Calculated properties

## NbFeOsGa (F-43m)
DFT (r2SCAN) results
calculated E_g^SOC: 0.00 eV

## NbRhPt (Cmcm)
DFT (r2SCAN) results
calculated E_g^SOC: 0.00 eV

## monoclinic PuAu2Na2Se4 (C2/m)
DFT (r2SCAN) results
calculated E_g^SOC: 0.00 eV

## cubic SnPd2Li (Fm-3m)
DFT (r2SCAN) results
calculated E_g^SOC: 0.00 eV

## Ga8SbAs7 (F-43m)
hybrid DFT (HSE06) results
calculated E_g^SOC: 0.77 eV

## orthorhombic ordered Na2ZnSn0.5Ge0.5 (Amm2)
DFT (r2SCAN) results
calculated E_g^SOC: 0.00 eV

## Sr3Ir2Ge2 (Pbcm)
DFT (r2SCAN) results
calculated E_g^SOC: 0.00 eV

## tetragonal Ga3Au4MgCa2 (P-4m2)
DFT (r2SCAN) results
calculated E_g^SOC: 0.00 eV

## tetragonal Sn2AgMgLa (I-4m2)
DFT (r2SCAN) results
calculated E_g^SOC: 0.00 eV

## trigonal PuMg2Rb3Br9 (P-3m1)
r2SCAN+rVV10 results
calculated E_g^SOC: 0.00 eV

## Y3Au4Zn7 (C2/m)
DFT (r2SCAN) results
calculated E_g^SOC: 0.00 eV

## tetragonal BiAu3Pd12 (P4/mmm)
DFT (r2SCAN) results
calculated E_g^SOC: 0.00 eV

## trigonal LaCu2CmO4 (P-3m1)
DFT (r2SCAN) results
calculated E_g^SOC: 2.44 eV

## monoclinic Ba5TlI5 (C2/m)
hybrid DFT (HSE06) results
calculated E_g^SOC: 0.00 eV

## monoclinic VCu2Te3 (C2/m)
DFT (r2SCAN) results
calculated E_g^SOC: 0.00 eV

## Au2Te3Se (P-1)
hybrid DFT (HSE06) results
calculated E_g^SOC: 0.00 eV